Simulation summary

Q: What does HSE06 give for orthorhombic Mg$_2$SSe (Pmc2$_1$, No. 26)?
A: The cell volume per atom is 24.4 Å³ per atom.

Task: estimate the r²SCAN result for rock-salt CsCl (Fm-3m).
Answer: VRH Poisson's ratio 0.316, longitudinal sound velocity v$_l$ (polycrystalline) 2.656 km s⁻¹, shear sound speed (polycrystalline) 1.378 km s⁻¹ and θ$_D$ from elastic constants 131.1 K
Experiment gives CsCl (CsCl structure, Pm-3m) a transverse speed of sound of 1.585 km/s (polycrystal, derived from elastic constants and density, VRH average). Experiment gives CsCl (CsCl type, Pm-3m) a longitudinal speed of sound of 2.809 km/s (298 K, Hill average from single-crystal constants, ultrasonic pulse). Experiment gives CsCl (Pm-3m) a Debye temperature of 166 K. Experiment gives CsCl (cubic, Pm-3m) a Poisson's ratio of 0.27 (293 K, polycrystal average from single-crystal data).

Q: What does r²SCAN give for orthorhombic NiOZr$_3$ (Cmcm, No. 63) (under biaxial strain of +2.25% in the (010) plane)?
A: The lattice parameter a is 3.410 Å, the cell length b is 10.75 Å, the c-axis lattice parameter is 8.987 Å, the density is 7.021 g/cm^3, the mean nearest-neighbor separation is 2.384 Å and the min. Ni–1NN distance is 2.662 Å.

Task: estimate the r2SCAN+rVV10 result for CuP2MoSe6 (C2).
Answer: density 5.063 g/cm^3, mean nearest-neighbor separation 2.276 Å, lattice parameter a 6.257 Å, cell length b 10.92 Å, c-axis lattice parameter 6.968 Å and β (conventional cell) 106.7 degrees

Task: estimate the HISS result for tetragonal AsNbTi (P4/nmm, No. 129).
Answer: lowest zone-center optical phonon frequency (negative if imaginary) 70.38 cm-1

Q: What does PBEsol give for cubic Li$_7$Pt (Fm-3m, No. 225) (under biaxial strain of +3% in the (001) plane)?
A: The energy relative to the unstrained structure is 0.931 meV per atom and the direction-averaged in-plane stress σ$_{ip}$ (positive for tension) is 0.383 GPa.

Q: What does PBEsol+DMFT give for tetragonal Fe$_2$MnSi (P4/mmm, No. 123)?
A: The largest long-lived d-shell local moment in the paramagnetic state is 3.184 Bohr magnetons and the max. instantaneous d moment is 3.432 Bohr magnetons.

Task: estimate the M06-SX result for triclinic C$_{16}$H$_{10}$HgN$_4$O$_2$ (P-1, No. 2).
Answer: calculated band gap E$_g$ 3.08 eV